CaCuSn (space group Imm2, No. 44), structure optimized with r2SCAN, axes chosen so that b > c > a | r2SCAN + SOC + Boltzmann transport with a constant mean free path (remark: the same calculation in r2SCAN missed its lab check; so anisotropic that a polycrystal's value can lie far from the mean) | ordinary weak-field Hall coefficient at 295 K (negative if electron-like) (field along a): 2.58 ×10⁻¹⁰ m³/C | ordinary weak-field Hall coefficient at 295 K (negative if electron-like) (field along b): 6.30 ×10⁻¹⁰ m³/C | ordinary weak-field Hall coefficient at 295 K (negative if electron-like) (field along c): 3.29 ×10⁻¹⁰ m³/C | ordinary weak-field Hall coefficient at 295 K (negative if electron-like) (averaged over directions): 4.06 ×10⁻¹⁰ m³/C
monoclinic hafnium dioxide (space group P2$_{1}$/c, No. 14), Ba$_{\mathrm{Hf}}$-Ti$_{\mathrm{Hf}}$ associate, charge -1, spin 1/2, about C1 symmetry, nucleus: Hf with 7 O at 2.04 to 2.20 Å, 2.15 Å from the atom with the most spin | PBEsol on HSE06 geometries (remark: this charge is never the stable one) | net spin on the atom (in its Voronoi cell): -0.005 electrons
(001)-oriented tetragonal P4mm BaTiO$_{3}$ sandwiched between SrO-terminated SrRuO$_{3}$(001) (bottom) and Pt(001) (top), with the electrodes shorted, 17-cation-plane film with TiO$_{2}$ terminations, cubic-perovskite SrRuO$_{3}$ and fcc Pt matched to the film in-plane lattice, sharp interfaces, single domain, P pointing toward the bottom interface | r2SCAN+rVV10 (remark: not checked against measurements; sensitive to spin; a band edge is near the Fermi level in r2SCAN+rVV10, so carriers may spill into the film) | electric displacement field in the film's middle: 32.3 μC/cm²
ZrSiO4 (space group I41/amd), Al on Si's site next to Y on Zr's site, charge -1, spin 1/2, about Cs symmetry, nucleus: Si with 4 O at 1.61 to 1.63 Å, 4.02 Å from the atom with the most spin | DD-PBE0 on HSE06 geometries | net spin on the atom (in its Voronoi cell): 0.000 electrons
Pmc21 MgZnO$_{2}$ doped with 2.6×10^21 cm^-3 Al on Zn sites (12.5% substitution), atomically ordered alloy, neutral dopants on a regular lattice, r2SCAN cell of the dopant-free crystal, SOC off | r2SCAN meta-GGA (remark: not checked against measurements) | shift of the valence band edge on doping (aligned at the host's cores): -0.093 eV | spectral weight kept by the valence band edge: 78 % | share of the valence band edge on Al: 0.1 % | shift of the conduction band edge on doping (aligned at the host's cores): -0.095 eV | spectral weight kept by the conduction band edge: 99 % | share of the conduction band edge on Al: 2.3 %
gas-phase activation of HBr by Rh(acac)(CO) to give the oxidative-addition product RhH(acac)Br(CO), acac: acetylacetonate | ωB97X-D3(BJ) | Hirshfeld charge on the Rh in the product: 0.40 e
cadmium telluride, V$_{\mathrm{Te}}$-H$_{\mathrm{i}}$ associate, global-minimum configuration found for each charge state | HSE06 hybrid DFT (remark: not checked against measurements) | transition level above valence band (+1/-1): 1.48 eV | pressure coefficient of the transition level's height above the valence band (+1/-1): -121 meV/GPa | pressure coefficient of the transition level's depth below the conduction band (+1/-1): 207 meV/GPa
cleavage of Al(CH$_{3}$)$_{2}$Cl* into Al(CH$_{3}$)$_{2}$* and Cl* on NiAl(110) with Al/Ni termination and 3.7 preadsorbed Cp per nm², in-plane cell area 1.64 nm² | harmonic transition-state theory on r2SCAN+rVV10//rev-vdW-DF2 (remark: the same calculation in rev-vdW-DF2 missed its lab check on clean surfaces' barriers; only an estimate, as no saddle converged; may be too fast, as any rise to the separated fragments isn't counted) | log10 of the forward rate constant in s⁻¹ (200 °C): -2.9 | log10 of the forward rate constant in s⁻¹ (300 °C): -0.2 | log10 of the forward rate constant in s⁻¹ (400 °C): 1.7 | log10 of the reaction probability per collision from the gas (300 °C, if the layer doesn't block it): -11.0
amorphous In-Ga-Zn-O (In:Ga:Zn = 4:1:1), O atom (bonded to 3 In and 1 Ga; 2.73 Å from the defect) at an O vacancy (charge +2; the missing O was bonded to 4 In; nearest metals In at 2.0 Å, In at 2.3 Å, In at 2.5 Å, In at 2.6 Å and In at 3.1 Å) | r2SCAN meta-GGA (remark: such values missed their lab check; a learned potential made the glass; includes a lasting rearrangement of the glass) | quadrupole coupling C_Q of ¹⁷O: 3.84 MHz | field-gradient asymmetry η: 0.64
F/NH-terminated β-Si$_{3}$N$_{4}$(0001) (6.0 F/nm², 6.0 NH/nm²), etch step (*N)2SiF2 + H2O(g) → (*N)SiF2(OH) + *NH (H2O breaking the Si-N back bond; once the site has reacted with 1 HF; the site also has a dative bond to *NH2), simulation cell of 1.50 nm² | transition-state theory on RPBE//r2SCAN+rVV10 (remark: r2SCAN+rVV10 missed its lab check on barriers; a higher saddle may lie on the way; a lower path may exist) | log10 of the rate of crossing the barrier in s⁻¹ (from the gas at 1 Torr, per free site, 25 °C): -21.7 | log10 of the rate of crossing the barrier in s⁻¹ (from the gas at 1 Torr, per free site, 250 °C): -11.8 | log10 of the rate of crossing the barrier in s⁻¹ (from the gas at 1 Torr, per free site, 600 °C): -6.6
amorphous SiO2 with 1.4 free OH per nm², one impact of a neutral 50 eV Ar atom, incident at 30° from the normal, on a line that passes 1.65 Å from O 0.6 Å below the top and 1.90 Å from Si 1.2 Å below the top, slab at 0 K, depths below the host's highest atom, negative above it | r2SCAN molecular dynamics (remark: one trajectory, not a mean; a learned potential made the glass) | depth of the projectile (at 0.8 fs): -2.71 Å | depth of the projectile (at 5 fs): -2.15 Å | depth of the projectile (at 9.2 fs): -1.58 Å | depth of the projectile (at 13.5 fs): -1.03 Å | depth of the projectile (at 17.8 fs): -0.49 Å | depth of the projectile (at 22.3 fs): 0.01 Å
amorphous Ga-Zn oxide (Ga:Zn = 1:2), Zn atom (bonded to 4 O; 3.30 Å from the defect) at an O vacancy holding two H (charge +2; as one H on metal and a hydroxyl; the missing O was bonded to 1 Ga and 3 Zn; nearest metals Zn at 1.7 Å, Zn at 2.0 Å, Zn at 2.9 Å, Ga at 3.0 Å and Zn at 3.1 Å) | r2SCAN meta-GGA (remark: such values missed their lab check; a learned potential made the glass; includes a lasting rearrangement of the glass) | quadrupole coupling C_Q of ⁶⁷Zn: -24.7 MHz | field-gradient asymmetry η: 0.36
Ti2N (space group P42/mnm), dissolved Hf, rich limits set by the pure elements or spontaneous vacancies, ignoring other compounds | PBEsol on r2SCAN geometries (remark: the same calculation in r2SCAN missed its lab check) | equilibrium activation energy of diffusion by Ti vacancies, from its most stable site (Ti-rich): 6.33 eV | equilibrium activation energy of diffusion by Ti vacancies, from its most stable site (N-rich): 4.12 eV
amorphous In-Ga-Zn-O (In:Ga:Zn = 2:1:2), O atom (bonded to 2 In and 1 Ga; to 2 In, 1 Ga and 1 Zn without the defect; 3.37 Å from the defect) at interstitial H (charge -1; as H on metal; nearest metals In at 1.8 Å, In at 2.2 Å, Ga at 2.7 Å, Zn at 2.8 Å and Ga at 2.9 Å) | HSE06 on r2SCAN geometries (remark: such values missed their lab check; a learned potential made the glass; usually not the lowest form at this charge) | quadrupole coupling C_Q of ¹⁷O: 2.70 MHz
an N vacancy near the interface of SiO2 on the polar faces of Al0.25Ga0.75N, 3.2 Å into the Al0.25Ga0.75N from interface 2, the N face, (000-1), of Al0.25Ga0.75N against SiO2, at a site bonded to 2 Al + 2 Ga | HSE06 hybrid DFT (remark: one site in one model) | net spin moment (charge state 0): 1 μB | shortest distance across the vacancy, Al-Ga (charge state 0): 2.89 Å | largest Hirshfeld spin of one atom, on Ga (charge state 0): 0.21 μB
uncovered (10-10) face of ZnO in the wurtzite structure, reaction MeOH → OMe* + H* (dissociative adsorption), A = 1.34 nm² per surface cell | rev-vdW-DF2//r2SCAN+rVV10 (remark: r2SCAN+rVV10 missed its lab check on barriers) | activation barrier (from the adsorbed state): 0.63 eV | transition-state energy (relative to the separated reactants): -0.65 eV | reverse barrier: 0.19 eV